DFT results

Calculations on Nb4VCrC2N4 [Cm] with r2SCAN yield a density of 7.496 g/cm³, a mean distance to the nearest neighbour of 2.156 Å, a lattice constant a of 5.844 Å, a lattice constant b of 5.587 Å, a lattice constant c of 7.666 Å and a β of the conventional cell of 101.0 °.